Calculated properties

Crystal & Symmetry & Method & Volume-specific absorption cross-section σ$_{abs}$/V of a small sphere in H₂O (400–700 nm) [μm²/μm³] & Volume-specific absorption cross-section σ$_{abs}$/V of a small sphere in H₂O (700–1350 nm) [μm²/μm³] \\
\hline
Ba4La3YTe8 & R-3m & r2SCAN+rVV10 & 5.5 & 25 \\
orthorhombic Ba$_5$Pt$_2$In & Immm, #71 & DFT-r2SCAN & 30 & 9.4 \\
tetragonal La$_2$Pt$_4$InGe$_3$ & P$\bar{4}$m2, #115 & DFT-r2SCAN & 22 & 7.3 \\
Al8 Dy1 Fe4 & I4/mmm & DFT-r2SCAN & 15 & 5.6 \\
orthorhombic NbCr$_2$B$_4$ & Immm, #71 & DFT-r2SCAN & 14 & 4.3 \\
CsYbSe2 & P63/mmc & r2SCAN+rVV10 & 2.5 & 5.3 \\
tetragonal ScTiP & P4/nmm, #129 & DFT-r2SCAN & 15 & 7.0 \\
tetragonal ScCoSi$_3$ & I4mm, #107 & DFT-r2SCAN & 11 & 3.5 \\
tetragonal TiRh$_5$Ga$_4$ & P4/mmm, #123 & DFT-r2SCAN & 14 & 5.6 \\
hexagonal BaPt$_3$AuGa & P$\bar{6}$m2, #187 & DFT-r2SCAN & 20 & 4.8 \\
tetragonal NbCo$_9$Al$_2$ & P4/mmm, #123 & DFT-r2SCAN & 12 & 4.4 \\
orthorhombic Y$_2$ScPtGa$_3$Ge$_2$ & Amm2, #38 & DFT-r2SCAN & 11 & 4.1 \\